We ran TPSS on CMoNTi in R3m (at 9 gigapascals) and found that its mean density of states in a window of roughly ±0.2 eV centred on EF is 0.378 states/eV per atom and its average Fermi velocity is 5.439 10⁵ m/s.

We ran r²SCAN+SOC on CaO6RuSr2 in I4/m (-2.4% equibiaxial strain in (001)) and found that its mean density of states in a window of roughly ±0.2 eV centred on EF is 0.244 states/eV per atom, its largest single-site spin moment (m_max) is 1.386 Bohr magnetons and its largest absolute orbital contribution to an atom's magnetic moment is 0.017 Bohr magnetons.

When TiNbSn2As2 in P4mm (+1.5% biaxial strain in the (001) plane) is calculated with HSE, the mean density of states in a window of roughly ±0.2 eV centred on EF is 0.225 states/eV per atom, the energy difference ΔE with respect to the unstrained lattice is 7.590 meV per atom and the mean in-plane stress σ∥ (positive = tensile) is 4.016 GPa.

We ran mBEEF on Nb4W2Mo3 in P-3m1 (+1% biaxial strain in the (0001) plane) and found that its mean density of states in a window of roughly ±0.2 eV centred on EF is 0.569 states/eV per atom.